r2SCAN+rVV10 gives trigonal Y₃SbTe₂ (#164) a λ at the reflectance dip of 740 nm and a R at the reflectance dip of 12 %. r2SCAN predicts that Y8GeAs4S3 (R-3m) has a λ at the reflectance dip of 570 nm and a R at the reflectance dip of 27 %. r2SCAN+U gives triclinic V₂MgO₂F₆ (#1) a single-crystal elastic constant C44 of 22.1 GPa, a single-crystal elastic constant C55 of 21.1 GPa, a single-crystal elastic constant C66 of 52.1 GPa, a single-crystal elastic constant C14 of -3.8 GPa, a single-crystal elastic constant C15 of -7.0 GPa and a single-crystal elastic constant C16 of -9.2 GPa. r2SCAN gives HfCo2RuB (P4/mmm) a mean Hf Bader volume of 12.6 Å3, a mean Co Bader volume of 12.4 Å3, a mean Ru Bader volume of 16.7 Å3 and a mean B Bader volume of 7.0 Å3.